DFT results

LiBaIn4 (space group Pmma) by r2SCAN, from the optical spectrum -> Drude plasma frequency 4.33 eV
tetragonal BaCo₂P₂ (space group #139) by r2SCAN+rVV10, from the optical spectrum -> Drude plasma frequency 4.31 eV